Simulation summary

r2SCAN gives Al₄CuIr₃ (P2/m) a crystal density of 11.42 g/cm^3, an average distance from each atom to its closest neighbor of 2.572 Å, a cell length a of 4.288 Å, a lattice parameter b of 2.919 Å, a lattice parameter c of 8.807 Å and a conventional-cell β of 99.42 °.
r2SCAN gives Al₂Ga₃V₃ (Pmmm) a crystal density of 6.109 g/cm^3, an average distance from each atom to its closest neighbor of 2.630 Å, a cell length a of 3.702 Å, a lattice parameter b of 3.938 Å, a lattice parameter c of 7.756 Å and an average distance from the V site to its 12 nearest neighbors of 2.718 Å.
PBEsol predicts that Sn₄SSe₂Te (P4mm) has a crystal density of 6.039 g/cm^3, an average distance from each atom to its closest neighbor of 2.848 Å, a cell length a of 4.245 Å, a lattice parameter c of 12.09 Å and a mean first-shell distance ⟨R⟩ for the Sn site of 2.994 Å.
r2SCAN gives Ga₂PdCo₂IrMn₂ (P4mm) a crystal density of 10.42 g/cm^3 and an average distance from each atom to its closest neighbor of 2.567 Å.
r²SCAN+rVV10 gives 1T-TaS₂ (P-3m1) a crystal density of 6.964 g/cm^3, an average distance from each atom to its closest neighbor of 2.469 Å, a cell length a of 3.370 Å, a lattice parameter c of 5.943 Å and an average distance from the S site to its 3 nearest neighbors of 2.469 Å. Experimentally, it has a density of 7.1 g/cm³ (1s, pycnometry) and a = 3.346, c = 5.859 Å (1T).
rVV10 predicts that CI3F3Sn (C2/m) has a crystal density of 3.933 g/cm^3, an average distance from each atom to its closest neighbor of 1.986 Å, a cell length a of 14.40 Å, a lattice parameter b of 9.592 Å, a lattice parameter c of 7.363 Å and a conventional-cell β of 109.2 °.
HSE06 predicts that SnGeO₃ (Cmcm) has a crystal density of 6.026 g/cm^3, an average distance from each atom to its closest neighbor of 1.982 Å, a cell length a of 2.907 Å, a lattice parameter b of 12.06 Å, a lattice parameter c of 7.523 Å and an average distance from the Sn site to its 8 nearest neighbors of 2.665 Å.
PBEsol predicts that V2NbCo3 (P4/mmm) has a crystal density of 8.402 g/cm^3, an average distance from each atom to its closest neighbor of 2.457 Å, a cell length a of 2.779 Å, a lattice parameter c of 9.513 Å and an average distance from the Co site to its 12 nearest neighbors of 2.614 Å.